the reaction NiCl2* → NiCl* + Cl* on Ni/Si-terminated NiSi(111) precovered with 6.9 Cl per nm², 1.16 nm² cell; rev-vdW-DF2 (remark: the saddle has no imaginary mode on a rigid slab; the layer rearranges into a higher form than its reference, and a lower one may exist); Ni-Cl bond length in the transition state (breaking bond): 3.33 Å; total net Bader charge of the adsorbed species in the TS geometry: -1.39 e; zero-point energy correction to the forward activation energy: -0.01 eV
the reaction Ni(tmeda)Cl2* → Ni(tmeda)Cl* + Cl* on Al-terminated Ni2Al3(10-11), tmeda: tetramethylethylenediamine; rev-vdW-DF2 (remark: it probably has a faster way to split); Ni-Cl bond length in the transition state (breaking bond): 2.79 Å; magnitude of the TS imaginary frequency with the slab atoms held fixed: 37 cm-1; total net Bader charge of the adsorbed species in the TS geometry: -2.84 e; zero-point energy correction to the forward activation energy: 0.00 eV